| formula | symmetry | functional | remark | formation energy [eV per atom] |
|---|---|---|---|---|
| Rh3Al intermetallic | P63/mmc, No. 194 | DFT-r2SCAN | - | -0.50 |
| Hf2NiSn3 | R-3m | DFT-PBEsol | - | -0.15 |
| Re9CN2 | P-62m | DFT-r2SCAN | - | -0.10 |
| Rb2Pb2STe2 | C2/m, No. 12 | MACE-MPA-0 (machine-learned potential) | - | -0.71 |
| NiCo4Pd intermetallic | P2/m, No. 10 | PET-OMat-S (machine-learned potential) | - | 0.04 |
| CsHF | C2/m, No. 12 | RPA@r2SCAN | doubtful: it includes the strain energy of another functional's geometry | -1.86 |
| ZrSi3C4 | R3m | DFT-HSE06 | doubtful: it includes the strain energy of another functional's geometry | -0.11 |
| Cs2AgRhCl6 (cesium silver rhodium chloride) | Fm-3m, No. 225 | DFT-PBEsol | - | -1.23 |
| ZrRuNiIn intermetallic | F-43m, No. 216 | r2SCAN+rVV10 | - | -0.41 |
| Cu2PbGe3As6 | P1, No. 1 | optB86b-vdW | doubtful: it includes the strain energy of another functional's geometry | 0.05 |
| Ga2AlB2N5 | R3m, No. 160 | DFT-r2SCAN | - | -0.75 |
| IrAsTe | P213, No. 198 | DFT-r2SCAN | - | -0.51 |